According to r²SCAN+SOC, an ultrathin sheet of HfSe2 (-1% biaxial strain in its plane) has an ionisation energy of 6.59 eV.

According to PBE+SOC, an ultrathin sheet of BiSbSTe2 (+1% biaxial strain in its plane) has an ionisation energy of 5.22 eV.

According to PBE+D4, an ultrathin sheet of AlPN2 (+0.8% biaxial strain in its plane) has an ionisation energy of 5.87 eV.

According to r²SCAN, an ultrathin sheet of ZrSeTe (remark: doubtful) has an ionisation energy of 5.94 eV.

According to HSE06@PBE, a sheet of GaSe has an ionisation energy of 6.28 eV.

At the WC level, an ultrathin sheet of PtZrSe2Te2 (+1.5% biaxial strain in its plane) (remark: doubtful) shows an ionisation energy of 4.93 eV.

According to HSE, a sheet of PbPtSe4 (on the lattice of SnPtSe4) has an ionisation energy of 5.81 eV.

At the revPBE level, an ultrathin sheet of BiSb5Te9 (+2% uniaxial strain in its plane, at right angles to a shortest lattice vector) shows an ionisation energy of 5.03 eV.

According to GGA-PBE, an ultrathin sheet of ordered GaSe0.5S0.5 (-1% uniaxial strain along a shortest lattice vector) (remark: doubtful) has an ionisation energy of 5.92 eV.

According to GGA-PBE, an ultrathin sheet of HfSSe has an ionisation energy of 5.81 eV.

According to GGA-PBE, an ultrathin sheet of GeInSbTe4 (on the lattice of GeBiSbTe4) (remark: doubtful) has an ionisation energy of 5.02 eV.

According to GGA-PBEsol, a sheet of GeS (+0.8% uniaxial strain in its plane, at right angles to a shortest lattice vector) has an ionisation energy of 4.59 eV.

At the GGA-PBEsol level, an ultrathin sheet of PtSnS2Se2 (remark: doubtful) shows an ionisation energy of 5.41 eV.

At the HSE level, an ultrathin sheet of La2OSe2 shows an ionisation energy of 5.21 eV.

At the GGA-PBE level, an ultrathin sheet of CrPCl (remark: doubtful) shows an ionisation energy of 6.35 eV.

At the GGA-PBE level, an ultrathin sheet of Sn3GeSSe7 (remark: doubtful) shows an ionisation energy of 5.98 eV.